With r2SCAN meta-GGA, we obtain for the Fe2IrAl3 (110) surface (space group P4/mmm) (6.2 Å thick layer) a computed Eg of 0.00 eV.
With HSE06 hybrid DFT, we obtain for Sn replacing Ge in ZnGeAs2 (space group P-4m2) (1-in-8 replacement) a substitutional energy of -0.19 eV.
With HSE06 hybrid DFT, we obtain for Nb3W2 (space group C2/m) a DOS near EF (about ±0.4 eV) of 0.724 states/eV per atom.
With GGA-PBEsol, we obtain for Sn2PbGeSeTe3 (space group Pm) an average distance d_avg from Ge to the 6 nearest atoms of 3.064 Å and an average distance d_avg from Pb to the 6 nearest atoms of 3.124 Å.
With HSE06 hybrid DFT, we obtain for the Cs2IrCl4Br2 (100) surface (space group I4/mmm) (11.1 Å thick layer) (remark: doubtful: the cells may be in different spin or electronic states, so their differences needn't come from the stated change) a computed Eg of 0.98 eV.
With r2SCAN meta-GGA, we obtain for BaPtBi (space group P-6m2) an a of 4.736 Å and a c-axis lattice parameter of 4.838 Å.
With optB88-vdW, we obtain for the Mg2RuGa (10-10) surface (space group P63/mmc) (7.5 Å thick layer) a vacuum work function of 3.68 eV.
With HSE06 hybrid DFT, we obtain for a neutral Al vacancy (4-fold site) in ordered SrZn2In0.5Al1.5 (space group P-4m2) (30-atom host supercell, chemical potentials taken from the elemental phases) (remark: doubtful: it includes the strain energy of another functional's geometry) a defect formation energy of 1.31 eV.
With M06-2X, we obtain for Zr3S2Se4 (space group P3m1) a computed largest spacing between adjacent energy levels near the Fermi level of 3.400 eV and a computed HOMO-LUMO gap of 3.400 eV.
Calculations on neutral Pt on the Sn site in NbPt6Sn (space group P4/mmm) (32-atom host supercell, chemical potentials taken from the elemental phases) with GGA-PBEsol yield a defect formation energy of 0.59 eV.
Calculations on O replacing F (site 1 of 2) in trirutile Li2TiF6 (8.33% O substitution) with HSE06 hybrid DFT yield an a of 4.681 Å, a c-axis lattice parameter of 8.948 Å, an avg. dopant–NN distance (3 neighbors) of 2.008 Å and a relative change in volume per atom of 1.310 %.
Calculations on As replacing Mn in Heusler Co2MnGa (space group Fm-3m) (12.5% As substitution) with GGA-PBEsol yield an a of 5.649 Å, an avg. dopant–NN distance (8 neighbors) of 2.397 Å and a relative change in volume per atom of 0.835 %.